Simulation summary

According to rev-vdW-DF2, neutral V_In in cubic In1 Ti3 [Pm-3n, cubic] (periodic cell with 32 atoms) has an electronic density of states near the Fermi level (within about 0.4 eV) of 1.476 states/eV per atom.
At the r2SCAN level, cubic Al3 Ga1 Mn4 Nb4 Ru4 [P-43m, cubic] shows a net spin moment of 0.25 μ_B/atom.